r²SCAN+rVV10 predicts that the etch step Cl2(g) → Cl (on the site's neighbour Si) + Cl (on the site's own Si), with the surface's Si-Si parted (the first reaction of Cl2 near the Si-Si back bond of (*O)(*Si)(*SiCl)SiCl; O inserted in one of its back bonds) on Si(100)-2×1 with the dangling bond of every dimer atom saturated by one Cl (in-plane cell area of 1.18 nm²) (remark: its k-points omit Γ, so the gap may be too wide) has a highest occupied level of the slab relative to the vacuum level before reaction of -6.27 eV and a vacuum-aligned LUMO level of the starting slab of -4.56 eV.

r²SCAN+rVV10 gives the reaction O-Sc(C5H5)2* + H2O → O-Sc(C5H5)(OH)* + CpH (co-reactant's ligand exchange; following O-H* + ScCp3 → O-Sc(C5H5)2* + CpH; the grafted Sc is bonded to one O and one OH of the surface) on (101) surface of α-cristobalite SiO2 with 4.9 Q³ silanols per nm² (simulation cell of area 1.63 nm²) a highest occupied level of the slab relative to the vacuum level before the reaction of -5.50 eV, an E_LUMO − E_vac of the slab before reaction of -1.95 eV, a transition-state shift in the cell's outward dipole with respect to the surface before the reaction step of 0.55 e Å and a Hirshfeld charge on the reacting Sc atom in the transition state of 0.88 e.

r²SCAN+rVV10 gives the etch step (*Ge)GeH3 → *GeH + GeH2(g) (GeH2 leaving; once the site has reacted with 2 H2) on Ge(110), with one H on each top Ge atom (1.36 nm² cell) (remark: its k-points omit Γ, so the gap may be too wide; may include the relief of strain in an etched pit) a slab HOMO energy vs. vacuum after reaction, with any gas-phase product removed of -5.01 eV and a slab LUMO energy vs. vacuum after reaction, with any gas-phase product removed of -2.83 eV.

r²SCAN+rVV10 gives the reaction O-H* + Al(iPr)3 → O-Al(iPr)2* + C3H8 (first ligand exchange) on α-Al2O3(0001) hydroxylated to 15.3 bridging OH/nm² (simulation cell of area 1.37 nm²) a highest occupied level of the slab relative to the vacuum level before the reaction of -5.57 eV, an E_LUMO − E_vac of the slab before reaction of -0.60 eV, an energy of the slab's highest occupied state with respect to vacuum after reaction and desorption of any gaseous byproduct of -5.21 eV and an energy of the slab's lowest unoccupied state relative to the vacuum level after reaction and removal of any gas-phase product of -1.05 eV.

r²SCAN+rVV10 gives the etch step (*N)SiF3 + H2O(g) → *NH + SiF3(OH)(g) (H2O breaking the last Si-N back bond; once the site has reacted with 2 HF; the site also has a dative bond to *NH2) on β-Si3N4(10-10) surface with 4.5 NH2 groups and 4.5 NH groups per nm² (in-plane cell area of 1.32 nm²) a slab HOMO energy vs. vacuum after reaction, with any gas-phase product removed of -4.80 eV, a slab LUMO energy vs. vacuum after reaction, with any gas-phase product removed of -0.75 eV and a Δμ per cell along the outward normal (final minus initial surface, any gaseous product removed) of 0.22 e Å.